First-principles data

## monoclinic As2 Ba8 Pd1 (space group C2/m)
r2SCAN meta-GGA results
main component Vzz of the EFG tensor at As: -2.38 ×10²¹ V/m²
EFG asymmetry parameter η at the As site: 0.19
magnitude of e²qQ/h at the As site: 17.9 MHz
As NQR frequency ν_NQR (highest line): 9.01 MHz

## tetragonal Co1 Cr1 Mn2 N1 (space group P4/mmm)
r2SCAN meta-GGA results
main component Vzz of the EFG tensor at Cr: -9.07 ×10²¹ V/m²
EFG asymmetry parameter η at the Cr site: 0.00
magnitude of e²qQ/h at the Cr site: 32.9 MHz
Cr NQR frequency ν_NQR (highest line): 16.4 MHz
main component Vzz of the EFG tensor at Mn: -6.58 ×10²¹ V/m²
EFG asymmetry parameter η at the Mn site: 0.11

## monoclinic Ir1 Sn1 Te1 (space group P2_1/c)
r2SCAN meta-GGA results
main component Vzz of the EFG tensor at Ir: 14.1 ×10²¹ V/m²
EFG asymmetry parameter η at the Ir site: 0.22
magnitude of e²qQ/h at the Ir site: 278 MHz
Ir NQR frequency ν_NQR (highest line): 140 MHz

## orthorhombic Au2 Ba1 Se4 Sn1 (space group I222)
r²SCAN+rVV10 results
main component Vzz of the EFG tensor at Au: -40.2 ×10²¹ V/m²
EFG asymmetry parameter η at the Au site: 0.08

## tetragonal Hf2 Ir1 Zn1 (space group P4/mmm)
r2SCAN meta-GGA results
main component Vzz of the EFG tensor at Hf: -0.99 ×10²¹ V/m²
magnitude of e²qQ/h at the Hf site: 81.1 MHz
Hf NQR frequency ν_NQR (highest line): 17.4 MHz
main component Vzz of the EFG tensor at Ir: -16.3 ×10²¹ V/m²
EFG asymmetry parameter η at the Ir site: 0.00

## tetragonal La4 Zn1 (space group I4/mmm)
r2SCAN meta-GGA results
main component Vzz of the EFG tensor at Zn: -1.39 ×10²¹ V/m²
magnitude of e²qQ/h at the Zn site: 4.10 MHz
Zn NQR frequency ν_NQR (highest line): 1.23 MHz

## orthorhombic Ca2 Cd1 Pt2 (space group Immm)
r2SCAN meta-GGA results
main component Vzz of the EFG tensor at Pt: -28.6 ×10²¹ V/m²
EFG asymmetry parameter η at the Pt site: 0.93

## Mg8Pt2In (space group C2/m)
r2SCAN meta-GGA results
main component Vzz of the EFG tensor at Pt: -5.75 ×10²¹ V/m²
EFG asymmetry parameter η at the Pt site: 0.02

## Hf3NiIr2GaAl2 (space group Amm2)
r2SCAN meta-GGA results
main component Vzz of the EFG tensor at Ir: 44.4 ×10²¹ V/m²
EFG asymmetry parameter η at the Ir site: 0.22

## rhombohedral Ir4 Ni1 (space group R-3m)
r2SCAN meta-GGA results
main component Vzz of the EFG tensor at Ni: 0.50 ×10²¹ V/m²
magnitude of e²qQ/h at the Ni site: 1.97 MHz
Ni NQR frequency ν_NQR (highest line): 0.985 MHz

## monoclinic Au4 Ge2 Y3 (space group C2/m)
r2SCAN meta-GGA results
main component Vzz of the EFG tensor at Ge: 1.72 ×10²¹ V/m²
EFG asymmetry parameter η at the Ge site: 0.14
magnitude of e²qQ/h at the Ge site: 8.14 MHz
Ge NQR frequency ν_NQR (highest line): 1.35 MHz

## orthorhombic Ag3 Au1 Sr1 (space group Cmcm)
r2SCAN meta-GGA results
main component Vzz of the EFG tensor at Au: -26.6 ×10²¹ V/m²
EFG asymmetry parameter η at the Au site: 0.00